{"formula": "triclinic V2O5", "sg": "P-1, no. 2", "case": "+3% biaxial strain parallel to (100), zero out-of-plane strain", "xc": "PBE+D3(BJ)", "average nearest-neighbor distance ⟨dNN⟩ [Å]": 1.693, "shortest center-to-vertex distance in the O coordination polyhedron [Å]": 1.596, "longest O bond length in the first coordination shell [Å]": 2.051}
{"formula": "trigonal Cd2PCl", "sg": "P3m1, no. 156", "case": "keeping the Cd2AsCl lattice", "xc": "PBE", "average nearest-neighbor distance ⟨dNN⟩ [Å]": 2.602, "mean bond length between the P site and its 4 nearest neighbours [Å]": 2.576}
{"formula": "monoclinic WMo7", "sg": "P2/m, no. 10", "case": "+2.4% biaxial strain parallel to (100), zero out-of-plane strain", "xc": "LDA", "average nearest-neighbor distance ⟨dNN⟩ [Å]": 2.705, "shortest center-to-vertex distance in the W coordination polyhedron [Å]": 2.705, "longest W bond length in the first coordination shell [Å]": 2.766}
{"formula": "monoclinic MgCoO2", "sg": "Cm, no. 8", "case": "+1% biaxial strain parallel to (100), zero out-of-plane strain", "xc": "PBE", "average nearest-neighbor distance ⟨dNN⟩ [Å]": 1.969, "shortest center-to-vertex distance in the Co coordination polyhedron [Å]": 1.962, "longest Co bond length in the first coordination shell [Å]": 2.017}